Task: estimate the ωB97M-V/SMD//B3LYP-D4 with 12 explicit outer waters result for [Hf(OH)6]²⁻(aq) + H2O2(aq) ⇌ [Hf(O2)(OH)4(H2O)]²⁻(aq) + H2O (ligand, in any protonation state: peroxide) (remark: not checked against measurements, and ωB97M-V/SMD's mean absolute error on binding constants is 1.8 log units; a structure keeps a stray imaginary mode).
Answer: log K at 25 °C 4.5 and ΔrG⦵(25 °C) -25.6 kJ/mol

Task: estimate the ωB97M-V/SMD//B3LYP-D4 with no outer waters result for [NbO(OH)3(H2O)2](aq) + C6H6O2 ⇌ [NbO(C6H5O2)(OH)2(H2O)](aq) + 2 H2O (ligand, in any protonation state: catecholate) (remark: not checked against measurements, and ωB97M-V/SMD's mean absolute error on binding constants is 8.1 log units).
Answer: log K at 25 °C 2.6 and ΔrG⦵(25 °C) -14.7 kJ/mol

Task: estimate the ωB97M-V/C-PCM//B3LYP-D4 with no outer waters result for the conversion of [Hf(OH)2(H2O)6]²⁺ to [Hf(C6H5O2)(OH)(H2O)5]²⁺ in water with uptake of one C6H6O2 and loss of 2 H2O (ligand, in any protonation state: catecholate) (remark: not checked against measurements, and ωB97M-V/SMD's mean absolute error on binding constants is 8.1 log units).
Answer: log K at 25 °C 3.2

Task: estimate the ωB97M-V/C-PCM//B3LYP-D4 with no outer waters result for the aqueous equilibrium [NbO(OH)3(H2O)2] + C5H8O2 ⇌ [NbO(C5H7O2)(OH)2(H2O)] + 2 H2O (ligand, in any protonation state: acetylacetonate) (remark: not checked against measurements, and ωB97M-V/SMD's mean absolute error on binding constants is 8.1 log units).
Answer: log K at 25 °C 6.9

Task: estimate the ωB97M-V/C-PCM//B3LYP-D4 with no outer waters result for the aqueous equilibrium [As(OH)3] + H4SiO4 ⇌ [As(H3SiO4)(OH)2] + H2O (ligand, in any protonation state: silicate) (remark: not checked against measurements, and ωB97M-V/SMD's mean absolute error on binding constants is 8.1 log units).
Answer: log K at 25 °C -0.7

Q: What does r²SCAN-D4/SMD//B3LYP-D4 with 12 explicit outer waters give for the aqueous equilibrium [Hf(OH)2(H2O)6]²⁺ + Cl⁻ + H⁺ ⇌ [HfCl(OH)(H2O)6]²⁺ + H2O (remark: not checked against measurements, and ωB97M-V/SMD's mean absolute error on binding constants is 1.8 log units)?
A: The log K at 25 °C is -3.1.

Q: What does ωB97M-V/SMD//B3LYP-D4 with 12 explicit outer waters give for the solution-phase exchange [SiO(OH)3]⁻ + C7H6O3 ⇄ [Si(C7H4O3)(OH)3]⁻ + H2O (solvent: water) (ligand, in any protonation state: salicylate) (remark: not checked against measurements, and ωB97M-V/SMD's mean absolute error on binding constants is 1.8 log units)?
A: The log K at 25 °C is 1.9 and the ΔrG⦵(25 °C) is -10.8 kJ/mol.

Task: estimate the ωB97M-V/SMD//B3LYP-D4 with 12 explicit outer waters plus a DLPNO-CCSD(T) correction found without them result for [MoO2F2(H2O)2](aq) + HF(aq) = [MoOF3(OH)(H2O)](aq) + H2O (remark: not checked against measurements, and ωB97M-V/SMD's mean absolute error on binding constants is 1.8 log units; a species often fell apart among outer waters).
Answer: log K at 25 °C -13.5

Task: estimate the r²SCAN-D4/SMD//B3LYP-D4 with 12 explicit outer waters result for the aqueous equilibrium [Ti(OH)4(H2O)2] + H2NSO3⁻ + H⁺ ⇌ [Ti(H2NSO3)(OH)3(H2O)2] + H2O (ligand, in any protonation state: sulfamate) (remark: not checked against measurements, and ωB97M-V/SMD's mean absolute error on binding constants is 1.8 log units).
Answer: log K at 25 °C 5.3

Q: What does r²SCAN-D4/SMD//B3LYP-D4 with no outer waters give for the aqueous equilibrium [BF3(OH)]⁻ + HF ⇌ [BF4]⁻ + H2O (remark: not checked against measurements, and ωB97M-V/SMD's mean absolute error on binding constants is 8.1 log units)?
A: The log K at 25 °C is 8.2.

Q: What does ωB97M-V/SMD//B3LYP-D4 with no outer waters and a literature proton hydration energy give for the aqueous ligand substitution [WO2Cl(OH)(H2O)2] + H⁺ + Cl⁻ → [WO2Cl2(H2O)2] + H2O (remark: not checked against measurements, and ωB97M-V/SMD's mean absolute error on binding constants is 8.1 log units)?
A: The log K at 25 °C is 0.7 and the ΔrG⦵(25 °C) is -3.9 kJ/mol.

Q: What does ωB97M-V/SMD//B3LYP-D4 with no outer waters give for the conversion of [Zr(OH)2(H2O)6]²⁺ to [Zr(C2H5NO2)(OH)2(H2O)4]²⁺ in water with uptake of one C2H5NO2 and loss of 2 H2O (ligand, in any protonation state: glycinate) (remark: not checked against measurements, and ωB97M-V/SMD's mean absolute error on binding constants is 8.1 log units)?
A: The log K at 25 °C is 6.9 and the ΔrG⦵(25 °C) is -39.2 kJ/mol.

Q: What does r²SCAN-D4/SMD//B3LYP-D4 with 12 explicit outer waters give for the aqueous equilibrium [Hf(OH)4(H2O)2] + Cl⁻ + H⁺ ⇌ [HfCl(OH)3(H2O)2] + H2O (remark: not checked against measurements, and ωB97M-V/SMD's mean absolute error on binding constants is 1.8 log units)?
A: The log K at 25 °C is 1.6.

Q: What does ωB97M-V/SMD//B3LYP-D4 with no outer waters give for [Hf(OH)4(H2O)2](aq) + C5H8O2 ⇌ [Hf(C5H7O2)(OH)3(H2O)](aq) + 2 H2O (ligand, in any protonation state: acetylacetonate) (remark: not checked against measurements, and ωB97M-V/SMD's mean absolute error on binding constants is 8.1 log units)?
A: The log K at 25 °C is 7.8 and the ΔrG⦵(25 °C) is -44.6 kJ/mol.

Task: estimate the PBE0-D3(BJ)/SMD//B3LYP-D4 with no outer waters result for the solution-phase exchange [CrOF4(OH)]⁻ + HF ⇄ [CrOF5]⁻ + H2O (solvent: water) (remark: not checked against measurements, and ωB97M-V/SMD's mean absolute error on binding constants is 8.1 log units).
Answer: log K at 25 °C -2.5

Q: What does PBE0-D3(BJ)/SMD//B3LYP-D4 with 12 explicit outer waters give for the solution-phase exchange [VO2(OH)2]⁻ + C4H6O6 ⇄ [VO2(C4H4O6)(H2O)]⁻ + H2O (solvent: water) (ligand, in any protonation state: L-tartrate) (remark: not checked against measurements, and ωB97M-V/SMD's mean absolute error on binding constants is 1.8 log units)?
A: The log K at 25 °C is 3.3.

Q: What does r²SCAN-D4/SMD//B3LYP-D4 with no outer waters give for the solution-phase exchange [TaO(OH)4(H2O)]⁻ + H4SiO4 ⇄ [TaO(H3SiO4)(OH)3(H2O)]⁻ + H2O (solvent: water) (ligand, in any protonation state: silicate) (remark: not checked against measurements, and ωB97M-V/SMD's mean absolute error on binding constants is 8.1 log units)?
A: The log K at 25 °C is 5.0.

Task: estimate the r²SCAN-D4/SMD//B3LYP-D4 with no outer waters and a literature proton hydration energy result for the aqueous ligand substitution [HfCl(OH)3(H2O)2] + H⁺ + Cl⁻ → [HfCl2(OH)2(H2O)2] + H2O (remark: not checked against measurements, and ωB97M-V/SMD's mean absolute error on binding constants is 8.1 log units).
Answer: log K at 25 °C 8.1

Q: What does LC-ωPBE-D3(BJ)/SMD//B3LYP-D4 with no outer waters give for [Ru(OH)4(H2O)2](aq) + H2O2(aq) = [Ru(HO2)(OH)3(H2O)2](aq) + H2O (ligand, in any protonation state: peroxide) (remark: not checked against measurements, and ωB97M-V/SMD's mean absolute error on binding constants is 8.1 log units)?
A: The log K at 25 °C is 4.0.

Task: estimate the r²SCAN-D4/SMD//B3LYP-D4 with 12 explicit outer waters result for the aqueous equilibrium [AsCl2(OH)] + Cl⁻ + H⁺ ⇌ [AsCl3(H2O)] (remark: not checked against measurements, and ωB97M-V/SMD's mean absolute error on binding constants is 1.8 log units).
Answer: log K at 25 °C -9.3

Q: What does r²SCAN-D4/SMD//B3LYP-D4 with 12 explicit outer waters give for the aqueous equilibrium [Ru(OH)4(H2O)2] + NH3 ⇌ [Ru(NH3)(OH)4(H2O)] + H2O (remark: not checked against measurements, and ωB97M-V/SMD's mean absolute error on binding constants is 1.8 log units)?
A: The log K at 25 °C is 5.9.

Task: estimate the ωB97M-V/SMD//B3LYP-D4 with no outer waters and a literature proton hydration energy result for the reaction [TaO(OH)3(H2O)2] + C2F3O2⁻ + H⁺ ⇌ [Ta(C2F3O2)(OH)4(H2O)] + H2O in aqueous solution (ligand, in any protonation state: trifluoroacetate) (remark: not checked against measurements, and ωB97M-V/SMD's mean absolute error on binding constants is 8.1 log units).
Answer: log K at 25 °C 4.7 and ΔrG⦵(25 °C) -26.5 kJ/mol

Task: estimate the PBE0-D3(BJ)/SMD//B3LYP-D4 with no outer waters result for [SiO2(OH)2]²⁻(aq) + C6H8O7(aq) ⇌ [Si(C6H5O7)(OH)3]²⁻(aq) + H2O (ligand, in any protonation state: citrate) (remark: not checked against measurements, and ωB97M-V/SMD's mean absolute error on binding constants is 8.1 log units).
Answer: log K at 25 °C 29.0

Task: estimate the ωB97M-V/SMD//B3LYP-D4 with 12 explicit outer waters plus a DLPNO-CCSD(T) correction found without them result for the aqueous ligand substitution [Hf(OH)4(H2O)2] + H⁺ + Br⁻ → [HfBr(OH)3(H2O)2] + H2O (remark: not checked against measurements, and ωB97M-V/SMD's mean absolute error on binding constants is 1.8 log units; a species may have a lower form).
Answer: log K at 25 °C 1.8

Q: What does ωB97M-V/SMD//B3LYP-D4 with 12 explicit outer waters give for the aqueous equilibrium [RuO(OH)4] + H2O2 ⇌ [RuO(O2)(OH)2(H2O)] + H2O (ligand, in any protonation state: peroxide) (remark: not checked against measurements, and ωB97M-V/SMD's mean absolute error on binding constants is 1.8 log units; a structure keeps a stray imaginary mode; a ligand is largely a radical, so the oxidation state is only formal)?
A: The log K at 25 °C is 11.1 and the ΔrG⦵(25 °C) is -63.2 kJ/mol.

Q: What does PBE0-D3(BJ)/SMD//B3LYP-D4 with 12 explicit outer waters give for [HfF3(OH)3]²⁻(aq) + HF(aq) ⇌ [HfF4(OH)2]²⁻(aq) + H2O (remark: not checked against measurements, and ωB97M-V/SMD's mean absolute error on binding constants is 1.8 log units)?
A: The log K at 25 °C is 9.0.

Task: estimate the ωB97M-V/C-PCM//B3LYP-D4 with no outer waters result for the solution-phase exchange [WO(O2)2(OH)(H2O)]⁻ + H2O2 ⇄ [WO(HO2)(O2)2(H2O)]⁻ + H2O (solvent: water) (ligand, in any protonation state: peroxide) (remark: not checked against measurements, and ωB97M-V/SMD's mean absolute error on binding constants is 8.1 log units; a structure keeps a stray imaginary mode).
Answer: log K at 25 °C -0.8

Q: What does DLPNO-CCSD(T)/CBS//B3LYP-D4 plus ωB97M-V/SMD solvation with no outer waters give for [Si(OH)4](aq) + C2H5NO2(aq) = [Si(C2H4NO2)(OH)3](aq) + H2O (ligand, in any protonation state: acetohydroxamate) (remark: not checked against measurements, and ωB97M-V/SMD's mean absolute error on binding constants is 8.1 log units)?
A: The log K at 25 °C is -1.4.

Q: What does ωB97M-V/SMD//B3LYP-D4 with no outer waters give for the aqueous equilibrium [SiO(OH)3]⁻ + C6H5NO2 ⇌ [Si(C6H4NO2)(OH)4]⁻ (ligand, in any protonation state: picolinate) (remark: not checked against measurements, and ωB97M-V/SMD's mean absolute error on binding constants is 8.1 log units)?
A: The log K at 25 °C is -1.8 and the ΔrG⦵(25 °C) is 10.5 kJ/mol.

Task: estimate the ωB97M-V/C-PCM//B3LYP-D4 with no outer waters result for the solution-phase exchange [VO2(OH)2]⁻ + H4SiO4 ⇄ [VO2(H3SiO4)(OH)]⁻ + H2O (solvent: water) (ligand, in any protonation state: silicate) (remark: not checked against measurements, and ωB97M-V/SMD's mean absolute error on binding constants is 8.1 log units).
Answer: log K at 25 °C 2.8

Q: What does PBE0-D3(BJ)/SMD//B3LYP-D4 with 12 explicit outer waters give for [TiO(OH)4]²⁻(aq) + C2H2O4(aq) ⇌ [TiO(C2O4)(OH)2]²⁻(aq) + 2 H2O (ligand, in any protonation state: oxalate) (remark: not checked against measurements, and ωB97M-V/SMD's mean absolute error on binding constants is 1.8 log units)?
A: The log K at 25 °C is 18.5.

Task: estimate the LC-ωPBE-D3(BJ)/SMD//B3LYP-D4 with no outer waters result for [Hf(OH)4(H2O)2](aq) + C2H4O2(aq) = [Hf(C2H3O2)(OH)3(H2O)2](aq) + H2O (ligand, in any protonation state: acetate) (remark: not checked against measurements, and ωB97M-V/SMD's mean absolute error on binding constants is 8.1 log units).
Answer: log K at 25 °C 5.8